DFT results

1. orthorhombic PSb3Sc4 [Cmmm]: DFT-PBEsol (remark: without LO-TO splitting) ω_max(Γ) 271 cm-1